(100) silicon with a 2×1 dimer reconstruction and every dimer atom singly H-terminated, etch step (*Si)2(*SiH)Si• + CHF3(g) → (*Si)2(*SiH)SiF + CHF2(g) (the dangling bond taking F from CHF3), computational cell spanning 1.18 nm² in the surface plane / rev-vdW-DF2//r²SCAN+rVV10 (remark: r2SCAN+rVV10 missed its lab check on barriers; semilocal DFT tends to lower or remove radicals' barriers) / activation barrier (from the adsorbed state) 0.98 eV / transition-state energy (relative to the separated reactants) 0.80 eV / reverse barrier (from the adsorbed products) 1.25 eV / overall barrier (largest rise from any state to a later one, desorption included) 0.98 eV
amorphous In-Ga-Zn oxide (In:Ga:Zn = 4:1:1), O atom (bonded to 2 In and 1 Ga; 2.96 Å from the defect) at interstitial H (charge +1; as a hydroxyl; nearest metals Zn at 2.4 Å, Ga at 2.5 Å, In at 2.6 Å, In at 2.8 Å and In at 2.9 Å) / r²SCAN (remark: not checked against measurements; a learned potential made the glass; without the cell's charged background, about 0.2 eV higher per unit of positive charge; with the core hole its sign may differ) / initial-state O 1s binding-energy shift (relative to its element's mean in the defect-free film) 0.56 eV / initial-state O 1s binding-energy shift (relative to the same atom without the defect) 0.21 eV
sapphire (Al₂O₃), Mg–Ca complex (Mg_Al–Ca_Al), charge -1, spin 1/2, about C1 symmetry, nucleus: Ca with 6 O at 2.08 to 2.33 Å, part of the defect, 2.12 Å from the atom with the most spin / PBEsol on HSE06 geometries / quadrupole coupling eQVzz/h of ⁴³Ca -4.85 MHz / net spin on the atom (in its Voronoi cell) 0.019 electrons
amorphous In-Zn-O with In:Zn = 1:2, O atom (of a hydroxyl; neighbours Zn at 1.99 Å (which has 4 O), In at 2.23 Å (6 O), In at 2.35 Å (5 O); H at 0.980 Å; 0.98 Å from the defect) at interstitial H (charge -1; as a hydroxyl; nearest metals Zn at 2.2 Å, Zn at 2.2 Å, Zn at 2.6 Å, In at 2.7 Å and In at 2.9 Å) / LAK on r²SCAN geometries (remark: such values missed their lab check; a learned potential made the glass; it may ionize in a larger cell; metals trap two of the electrons, and in HSE06 such forms are almost never as stable as charge +1) / quadrupole coupling C_Q of ¹⁷O -5.87 MHz / field-gradient asymmetry η 0.24
bond cleavage in N₂H₄* yielding NH₂NH* and H* on the (101̄5) facet of Ru after preadsorption of 1.8 C5H4Et per nm², 1.69 nm² of surface per periodic cell / rev-vdW-DF2 (remark: this method missed its lab check on clean surfaces' barriers; the clean surface's cell may differ in width) / energy of the transition state less that on the clean surface, both relative to the gas 0.52 eV
fully H-terminated diamond(111) (1 ML, one H per top-layer C), etch step (*C)3CH + CF3(g) → (*C)3C• + CHF3(g) (CF3• taking H), computational cell spanning 0.88 nm² in the surface plane / HSE06-D3(BJ)//r²SCAN+rVV10 (remark: its k-points omit Γ, so the gap may be too wide) / lowest unoccupied level of the slab (after the step, with any gaseous product gone, relative to vacuum) -1.51 eV
reaction Al(dmap)* → Al* + dmap* on Al-terminated NiAl(100), dmap: 1-dimethylamino-2-propoxide / harmonic transition-state theory on optB88-vdW//rev-vdW-DF2 (remark: the same calculation in rev-vdW-DF2 missed its lab check on barriers; DFT didn't follow the whole path) / log10 of the forward rate constant in s⁻¹ (200 °C) 3.1 / log10 of the forward rate constant in s⁻¹ (300 °C) 4.8 / log10 of the forward rate constant in s⁻¹ (400 °C) 6.0 / log10 of the backward rate constant in s⁻¹ (300 °C, per site at unit coverages) 2.1
V_O with added H near the a-La₂O₃/a-SiO₂ interface, a-La₂O₃ side of interface 1, d = 0.5 Å / r²SCAN (remark: one site in one model; the defect moves or rebonds away from this site; a lower state of another sort isn't counted; a lower structure may be missing; the passivant doesn't stay bonded at the defect; a nearby site is lower; includes a wider rearrangement of the stack; an unsure charge correction; not checked against measurements) / binding energy (positive if bound) relative to a free H atom (Fermi level at the VBM of amorphous La2O3) 4.90 eV
hydroxylated anatase TiO2(001), with 4.7 terminal OH per nm², reaction OH* + H2S → SH* + H2O (surface group's replacement), 1.28 nm² cell / r²SCAN+rVV10 / H-O distance at the transition state (a bond that the reaction forms) 1.37 Å / Ti-S distance at the transition state (a bond that the reaction forms) 2.57 Å / S-H distance at the transition state (a bond that the reaction breaks) 1.52 Å / Ti-O distance at the transition state (a bond that the reaction breaks) 2.36 Å / lower bound on the transition state's imaginary frequency 612 cm-1
aqueous [MoO(C6H4O2)(OH)(H2O)2], octahedral, doublet, ligand bound by 2 phenolic O; ligand, in any protonation state: catecholate / B3LYP-D4/C-PCM with 12 explicit outer waters / mean bond length from Mo to the ligand's phenolic O 1.998 Å / mean bond length from Mo to oxo 1.689 Å / mean bond length from Mo to hydroxide 1.966 Å / mean bond length from Mo to water 2.302 Å / number of hydrogen bonds donated to the outer waters 5 / number of hydrogen bonds accepted from the outer waters 4
surface reaction SiH₃N(C(CH₃)(NCH(CH₃)₂))(CH(CH₃)₂)(ads) → iPr-AMD(ads) + SiH₃(ads) on δ-Ni₂Si(100) with Ni termination (lattice parameters b < a < c), iPr-amd: N,N'-diisopropylacetamidinate / r²SCAN+rVV10//rev-vdW-DF2 (remark: the same calculation in rev-vdW-DF2 missed its lab check; a lower, chelated state may have been missed; it probably has a faster way to split) / activation barrier from the adsorbed reactant 0.94 eV
InP, O–Mg complex (O_P–Mg_In), charge 0, C3v symmetry, local vibrational mode: the 4th highest of 4, 2-fold degenerate, in a phonon gap / r²SCAN (remark: its lab check passed, but had no case like this) / isotope shift of the harmonic wavenumber (¹⁸O in place of ¹⁶O at the defect's O) -1.5 cm-1 / isotope shift of the harmonic wavenumber (²⁶Mg in place of ²⁴Mg at the defect's Mg) -3.1 cm-1
gas-phase oxidative addition Rh(EtCp)(CO) + GeH4 → RhH(EtCp)(GeH3)(CO) / ωB97X-D3(BJ) / Hirshfeld charge on the Rh in the first reactant 0.21 e / Ge-H distance (reacting bond in the second reactant) 1.53 Å / Ge-H Mayer bond order (reacting bond in the second reactant) 0.96 / Hirshfeld charge on the Ge in the second reactant 0.24 e
α-cristobalite SiO2(101) with 4.9 single silanols per nm², N atom (in C4H12NOSi; bonded to H, C and Si; accepting an H bond from O, donating an H bond to O) of the adsorbed product of the step O-SiH2(NHtBu)* + OH → O-SiH(NHtBu)(OH)* + H (earlier: SiH2(NHtBu)2 binds at O-H and loses NHtBu as tBuNH2), coverage 0.61 per nm² / r²SCAN ΔSCF on r²SCAN+rVV10 geometries (remark: its lab check passed, but had no case like this; the product may have lower forms) / core-level N 1s binding energy (from the vacuum level of the adsorbate-free surface, calibrated to one measured line) 404.01 eV
InGaZnO₄ (#10), O–O complex (Oᵢ–Oᵢ), ordered cation arrangement, net magnetization 0 μB (q = 0), 1 μB (q = -1), local-minimum rather than ground-state structure for q = 0 / HSE (remark: a lower electronic state was found; it has rearranged away from the named sites; one charge is never the lowest (negative U); the pair isn't bound at some charges; one vibration describes it poorly; such barriers missed their lab check, and real ones can be far lower) / classical capture barrier from the configuration-coordinate curves (hole capture at charge -1) 0.10 eV
AlI₃* → AlI₂* + I* on Ir-precovered Al/Ir-terminated IrAl(110) (15.6 Ir/nm²), 1.02 nm² of surface per periodic cell / harmonic transition-state theory on rev-vdW-DF2 (remark: this method missed its lab check on clean surfaces' barriers; a bond is so stretched that an adsorbate may be little more than its pieces; an adsorbed state may be short-lived; it may split as it lands; may be too fast, as any rise to the separated fragments isn't counted) / log10 of the forward rate constant in s⁻¹ (200 °C) 9.3 / log10 of the forward rate constant in s⁻¹ (300 °C) 9.9 / log10 of the forward rate constant in s⁻¹ (400 °C) 10.2
MoP (#187), Si at the Mo position (Si_Mo), rich limits from the elemental reference phases or the onset of spontaneous vacancy formation, neglecting secondary compound phases / r²SCAN (remark: not checked against measurements) / solution energy (Mo-rich, Si from bulk Si) 4.17 eV / solution energy (P-rich, Si from bulk Si) 2.76 eV
HfZrO4 (Pc), Ta on Hf's site next to Y on Hf's site, polar orthorhombic phase, Hf and Zr in alternate (001) planes, charge +1, spin 1/2, about C1 symmetry, nucleus: Hf with 7 O at 2.09 to 2.28 Å, 2.12 Å from the atom with the most spin / DD-PBE0 on HSE06 geometries (remark: a lower, rearranged state exists) / net spin on the atom (in its Voronoi cell) -0.008 electrons
reaction NiCp(NO)* + H* → Ni(NO)* + CpH* on Ni/Si-terminated NiSi(010) (axes b < a < c) / r²SCAN+rVV10//rev-vdW-DF2 (remark: the same calculation in rev-vdW-DF2 missed its lab check; the path may rise further; only an estimate, as no saddle converged) / activation barrier from the separately adsorbed reactants 1.56 eV
TaN (P-6m2), free-standing 1.3 nm thick (0001) film, 9 atomic layers, both faces Ta-terminated, with 6.7 F atoms/nm² adsorbed in an ordered layer on the top face / PBEsol on rescaled r²SCAN geometries (remark: this method missed its lab check on elements' work functions) / work function (mean of the top and bottom faces) 4.79 eV
amorphous Si₂N₂O surface with 1.7 NH₂/nm², 3.4 OH/nm² and 3.4 NH/nm², etch step (*NH)2(*O)Si(OH) + HF(g) + H2O(g) → (*NH)2SiF(OH) + *OH + H2O(g) (HF breaking the Si-O back bond, with H2O as the proton's relay), central Si with r(Si–O) = 1.62, 1.66 Å and r(Si–N) = 1.70, 1.73 Å before reaction, scissile bond 1.66 Å, A_cell = 1.18 nm² / transition-state theory on RPBE//r²SCAN+rVV10 (remark: r2SCAN+rVV10 missed its lab check on barriers; a lower path may exist; its edge-sharing tetrahedra may be unusually reactive; one patch of a glass that a learned potential made; one site of one small amorphous model; the surface is metastable, as it has a lower form) / log10 of the rate constant of crossing the barrier in s⁻¹ (from the adsorbed state, 25 °C) -36.4 / log10 of the rate constant of crossing the barrier in s⁻¹ (from the adsorbed state, 250 °C) -15.8 / log10 of the rate constant of crossing the barrier in s⁻¹ (from the adsorbed state, 600 °C) -4.9
third intermediate in the aqueous cleavage of the Si-H bond of SiH(NH2)2-H (a cluster model of hydrogen-rich nitride or polysilazane) by water, 3 further explicit waters, in pure water, associative path; at this point: adduct / B3LYP-D4/C-PCM / Si-H distance (bond to the leaving group) 1.487 Å / Si-O distance (new bond) 1.611 Å / angle between the new bond and the bond to the leaving group 122 degrees
a single Al adatom on W(211) / transition-state theory on RPBE with PBEsol's prefactor (remark: the same calculation in r2SCAN+rVV10 missed its lab check on barriers; the prefactor is assumed, and may be tenfold off) / rate per path of exchange with a surface atom (25 °C) 2.3e-24 s⁻¹ / rate per path of exchange with a surface atom (100 °C) 4.6e-17 s⁻¹ / rate per path of exchange with a surface atom (250 °C) 9.4e-09 s⁻¹ / rate per path of exchange with a surface atom (400 °C) 0.00038 s⁻¹
aqueous [Ce(C2O4)(OH)(H2O)5]⁺, square antiprismatic, singlet, ligand bound by 2 carboxyl O; ligand, in any protonation state: oxalate / B3LYP-D4/C-PCM with 12 explicit outer waters / mean bond length from Ce to the ligand's carboxyl O 2.377 Å / mean bond length from Ce to hydroxide 2.047 Å / mean bond length from Ce to water 2.533 Å / number of hydrogen bonds donated to the outer waters 10 / number of hydrogen bonds accepted from the outer waters 4
CH₃CH(CH₃)OH on Cp-precovered Ir(111) (1.9 Cp/nm²), 1.61 nm² of surface per periodic cell / rev-vdW-DF2 (remark: this method missed its lab check on clean surfaces; the layer has a lower arrangement that the search missed) / adsorption energy (negative if bound) -0.68 eV
a free-standing (100) film of 6 cation layers cut from body-centred tetragonal (P42/mnm) ZnO, indexed on a 5.5 × 5.5 × 3.3 Å cell, 2×1 cell, with 4 H2O taken up on each face per 36 Å² cell / PBEsol on r²SCAN+rVV10 geometries (remark: the same calculation in r2SCAN+rVV10 missed its lab check) / surface energy (mean of both faces, relative to the crystal and free H2O at 0 K) -1.06 J/m² / energy change from the bare film (per H2O taken up, negative if favorable) -0.969 eV
clean Al(111) surface, surface Al atom (bonded to 9 Al, and to Si of the adsorbate; 0.1 Å above the adsorbate-free surface's top heavy atom) beside intact adsorbed Si2Cl6, surface coverage 0.91 nm⁻² / r²SCAN+rVV10 (remark: partly dissociated, with a bond stretched by over 18%; at best metastable, as a reacted form is lower) / shortest bond length Al-Al 2.84 Å / longest bond length Al-Al 2.89 Å / bond length Al-Si (to the adsorbate) 2.49 Å
cubic Sc2O3 (Ia-3), Re on Sc's site, on the 8a site with 6 O neighbours at a mean 2.12 Å / DD-RSH-CAM / highest stable charge 4 e / lowest stable charge -2 e
Ga vacancy near the interface between Al₂SiO₅ and GaN(0001), depth 6.1 Å in GaN, interface 1 = Ga-polar (0001) GaN meeting Al₂SiO₅, 4 N nearest neighbours / HSE (remark: one site in one model; the defect moves or rebonds away from this site; not converged with the cell's size; this method missed its lab check) / effective correlation energy U (charge +3) 0.96 eV
monoclinic HfO₂, La–F complex (La_Hf–F_O), charge 0, on the O site with 3 Hf at 2.04 to 2.14 Å, atom: Hf with 6 O at 2.05 to 2.16 Å and 1 F at 2.17 Å, 2.2 Å from the defect / r²SCAN ΔSCF (remark: such values missed their lab check, which had only other elements; the frozen core may make Hf's shifts 10 to 20% too large) / core-level Hf 4f binding-energy shift (relative to the perfect crystal) 0.33 eV / initial-state part of the Hf 4f shift (relative to the perfect crystal) 0.31 eV / final-state (screening) part of the Hf 4f shift (relative to the perfect crystal) 0.02 eV
gaseous S(OH)(OtBu)⁻, doublet, rearranged, anion of: (tert-butoxo)(hydroxo)sulfur / ωB97X-D3(BJ) / shortest S-O distance 1.570 Å
the gas-phase ligand exchange SiHCl3 + SiF4 → SiCl3F + SiHF3 / r²SCAN-D4//ωB97X-D3(BJ) (remark: not checked against measurements) / reaction enthalpy at 298 K 4.9 kJ/mol